a single W adatom on two layers of pseudomorphic Rh on Ru(0001) was studied in transition-state theory on r²SCAN+rVV10 with PBEsol's prefactor (remark: not checked against measurements; the slab's magnetism may be an artefact; the added element's arrangement is assumed), where its single-path hopping rate in the most favorable direction at 25 °C equals 9800 s⁻¹, its single-path hopping rate in the most favorable direction at 100 °C equals 490000 s⁻¹, its single-path hopping rate in the most favorable direction at 250 °C equals 4.3e+07 s⁻¹ and its single-path hopping rate in the most favorable direction at 400 °C equals 5.2e+08 s⁻¹.